Simulation summary

| crystal | space group | case | theory | Au magnetic moment in the lowest-energy configuration [μ_B] | defect relaxation volume in the ground state [Å³] | d_min(Au-Zr) in the lowest-energy configuration [Å] |
|---|---|---|---|---|---|---|
| Zr | P63/mmc, No. 194 | Au diffusing by the vacancy mechanism, substitutional on the Zr site, paired with V_Zr | DFT (r2SCAN) | 0.01 | -19.9 | 3.06 |